Computed values

## tetragonal VNbW2O10 (P4mm, tetragonal)
HSE06 results
calculated ε(lowest unoccupied) − ε(highest occupied): 0.825 eV
max. atomic spin moment ms: 0.750 μB

## Heusler MgNi2In(110), t_film = 4.3 Å
LDA results
surface energy per unit area: 1.51 J/m2

## tetragonal Mg5Cu4Zn(101) (P4/mmm, tetragonal), t_film = 9.2 Å
PBEsol results
surface energy per unit area: 1.25 J/m2

## trigonal Ga6NP5 (P3m1, trigonal), V(Ga)⁰ defect (site 3 of 6), relative to the pure elements, supercell of 48 atoms
LDA results
remark: doubtful: it includes the strain energy of another functional's geometry
energy of formation: 4.12 eV

## monoclinic MgZn4Se4S (C2, monoclinic)
HSE06 results
volume: 23.0 Å3/atom

## Ni3Cu4 (C2/m)
MEAM (force field) results
isotropic shear modulus μ (Hill approximation): 60.34 GPa
Young's modulus (Voigt–Reuss–Hill average): 159.7 GPa
VRH Poisson's ratio: 0.324
longitudinal acoustic velocity (polycrystalline average): 5.144 km/s
aggregate shear-wave velocity VS: 2.626 km/s
Debye temperature from elastic constants: 386.2 K

## tetragonal ScPd2Cu (P4/mmm, tetragonal), Ag(Cu) defect, substitution level 1/8
HSE12s results
DOS near EF (about ±0.4 eV): 0.281 states/eV per atom

## Pd5Zn2Si (Pbam), (100) surface, 10.7 Å film
r²SCAN+D3(BJ) results
electron work function: 4.45 eV

## orthorhombic TaW3N4 (Pmm2, orthorhombic), Sb(W) defect (site 2 of 3), substitution level 1/12
r²SCAN+D3(BJ)+SOC results
DOS near EF (about ±0.4 eV): 0.326 states/eV per atom

## orthorhombic YCuS2 (P212121, orthorhombic), N(S) defect (site 1 of 2), substitution level 1/16
DSH results
remark: doubtful
calculated widest gap in the density of states around EF: 1.916 eV

## cubic Hf3Zn3N (Fd-3m, cubic), La(Hf) defect, substitution level 1/12
HSE06 results
substitution energy E_sub: 1.55 eV

## PdAu4Al (Amm2), (010) surface, 6.0 Å film
SevenNet-0 (machine-learned potential) results
surface energy per unit area: 0.96 J/m2

## monoclinic PdNiSb4 (P21/c, monoclinic)
LDA results
DOS near EF (about ±0.4 eV): 0.420 states/eV per atom

## tetragonal Zr2Ti2CrN5(110) (I4/mmm, tetragonal), t_film = 8.7 Å
PBEsol results
magnetic moment per atom: 0.29 μB/atom

## monoclinic Al3BNP3 (Cm, monoclinic)
r²SCAN+D4 results
average electron effective mass: 0.24 mₑ

## NbAu2Ag (P4/mmm), (110) surface, 4.1 Å film
r²SCAN results
DOS near EF (about ±0.2 eV): 0.707 states/eV per atom

## Ta10Nb (C2/m), (001) surface, 21.3 Å film
HSE06 results
electron work function: 3.71 eV

## M-type YTaO4, Br(O) defect (3-fold site), substitution level 1/16
rev-vdW-DF2 results
M_tot per cell: 1 μB

## monoclinic Ag2Cu3In(010) (Cm, monoclinic), t_film = 9.1 Å
N12 results
electron work function: 3.85 eV

## tetragonal Hf3Si(110) (I-4, tetragonal), t_film = 7.6 Å
MS-PBEl results
remark: doubtful: it includes the strain energy of another functional's geometry
surface energy per unit area: 1.95 J/m2

## tetragonal MgZn2HgTe4 (I-4, tetragonal)
PBEsol results
heat of formation: -0.43 eV/atom

## monoclinic CoAu3Cu2Sn6(100) (C2/m, monoclinic), t_film = 13.0 Å
r²SCAN+rVV10 results
surface energy per unit area: 1.13 J/m2

## hexagonal Zr5AlSn3 (P63/mcm, hexagonal), Sn(i)⁰ defect, 36-atom supercell
r²SCAN results
DOS near EF (about ±0.4 eV): 0.553 states/eV per atom

## Cu2SiSSe2 (Cmc21)
evGW0@PBEsol results
calculated minimum direct energy gap: 1.928 eV